Computed values

Compound & System & Functional & Remark & Result \\
\hline
rocksalt SSr & P = 6 GPa & DFT-PBEsol & - & Poisson's ratio (Hill average) 0.277; longitudinal speed of sound in a polycrystal 5.684 km/s; transverse speed of sound in a polycrystal 3.155 km/s; elastic Debye temperature 361.6 K \\
cubic CTa & P = 4 GPa & DFT-r2SCAN & without LO-TO splitting & highest zone-center phonon frequency 552 cm-1 \\